Calculated properties

DFT-PBEsol run on Co₃Ti, slab model of the (0001) surface, thickness ≈ 8 Å, Pt substituted for the outermost Ti (remark: doubtful) finished: N(E) within ~0.2 eV of E_F = 1.098 states/eV per atom, spin polarisation near the Fermi level = -55.37 %, largest local magnetic moment (spin contribution) = 1.552 μB